transition-state theory on r2SCAN+rVV10 gives the reaction [C2F3O2]* + Ru(EtCp)2 → EtCp* + [C2F3O2]Ru(EtCp)* (Ru(EtCp)2 = bis(ethylcyclopentadienyl)ruthenium) at a full inhibitor layer of CF3COOH (bound by CF3COOH → C2O2F3* + ½ H2; 6.3 per nm²), less one molecule per cell, on Ru(0001) (clean surface) (in-plane cell area 1.57 nm², pressure of the gas 10 Pa) (remark: not checked against measurements; from a constrained structure, not a true saddle; with estimated vibrations) a log10 of the prefactor of the reaction from the adsorbed state in s⁻¹ (250 °C) of 12.8 and a log10 of the rate constant of the reaction from the adsorbed state in s⁻¹ (250 °C) of -34.3. transition-state theory on r2SCAN+rVV10 predicts that the reaction O-[C5H13O2Si]* + HfCp(NMe2)3 → O-Hf(C5H5)(NMe2)2* + [C5H13O2Si]NMe2 (HfCp(NMe2)3 = (cyclopentadienyl)tris(dimethylamido)hafnium) at a full inhibitor layer of trimethoxy(propyl)silane (bound by Si(nPr)(OMe)3 + H* → SiC5H13O2* + CH4O; 2.8 per nm²), less one molecule per cell, on a-SiO2 with a surface OH coverage of 4.1 per nm² (in-plane cell area 1.45 nm², pressure of the gas 10 Pa) (remark: not checked against measurements; an unconfirmed saddle; one patch of a glass that a learned potential made; the slab has a lower form; with estimated vibrations) has a log10 of the prefactor of the reaction from the adsorbed state in s⁻¹ (250 °C) of 10.2 and a log10 of the rate constant of the reaction from the adsorbed state in s⁻¹ (250 °C) of -15.0. transition-state theory on r2SCAN+rVV10 gives the reaction [C3H7O]* + HfCp(NMe2)3 → NMe2* + [C3H7O]Hf(C5H5)(NMe2)2 (HfCp(NMe2)3 = (cyclopentadienyl)tris(dimethylamido)hafnium) at a full inhibitor layer of isopropanol (bound by iPrOH → C3H7O* + ½ H2; 4.0 per nm²), less one molecule per cell, on W(110) (clean surface) (in-plane cell area 1.48 nm², pressure of the gas 10 Pa) (remark: not checked against measurements; from a constrained structure, not a true saddle; the top may be a constrained point on the way into the layer; with estimated vibrations) a log10 of the prefactor of the reaction from the adsorbed state in s⁻¹ (250 °C) of 8.2 and a log10 of the rate constant of the reaction from the adsorbed state in s⁻¹ (250 °C) of 0.3.